Computed values

Si0.5Ge0.5(100)-(2×1), with one H on each dimer atom, then modified (H replaced by F: 1.6 per nm²), recoil ejection of F from the surface, 6.783 eV F recoil perpendicular to and away from the surface, outermost site, 1 F–Si surface bond, cell area 1.22 nm², 0 K, one run by r2SCAN molecular dynamics => force pulling the F back (at 6.78 fs) 3.88 eV/Å, force pulling the F back (at 14.9 fs) 2.91 eV/Å, force pulling the F back (at 23.9 fs) 2.16 eV/Å, force pulling the F back (at 35.9 fs) 1.10 eV/Å, force pulling the F back (at 49.4 fs) 0.45 eV/Å, force pulling the F back (at 65.9 fs) 0.31 eV/Å